DFT results

## underdense amorphous InGaZnO₄ of density 5.53 g/cm³, O atom (bonded to 1 Ga and 3 Zn; 4.00 Å from the defect) at an O vacancy holding two H (charge 0; as two H on metals; the missing O was bonded to 2 In and 1 Zn; nearest metals In at 2.0 Å, Zn at 2.1 Å, In at 2.1 Å, Zn at 3.6 Å and Zn at 3.6 Å)
LAK on r²SCAN geometries results
remark: such values missed their lab check; a learned potential made the glass
¹⁷O quadrupole coupling C_Q (eQV_zz/h): 2.60 MHz